Task: estimate the DD-RSH-CAM result for a $\mathrm{Ca_{C}}$ center in 3C-CSi (remark: this charge state isn't settled).
Answer: Ca–Si nearest-neighbour bond length for charge +1 2.44 Å, magnitude of the Ca displacement from its lattice site for defect charge +1 0.95 Å, Ca–Si nearest-neighbour bond length for charge 0 2.45 Å and magnitude of the Ca displacement from its lattice site for defect charge 0 0.92 Å

Task: estimate the DD-RSH-CAM result for a $\mathrm{Ca_{Ge}}$ center in zinc-blende Ge$_{0.5}$Si$_{0.5}$.
Answer: Ca–Si nearest-neighbour bond length for charge 0 2.75 Å, magnitude of the Ca displacement from its lattice site for defect charge 0 1.24 Å, Ca–Si nearest-neighbour bond length for charge -1 2.75 Å, magnitude of the Ca displacement from its lattice site for defect charge -1 1.19 Å, Ca–Si nearest-neighbour bond length for charge -2 2.76 Å and magnitude of the Ca displacement from its lattice site for defect charge -2 1.16 Å

Q: What does HSE06 give for a $\mathrm{Ca_{Si}}$ center in Si?
A: The Ca–Si nearest-neighbour bond length for charge -2 is 2.74 Å and the magnitude of the Ca displacement from its lattice site for defect charge -2 is 1.07 Å.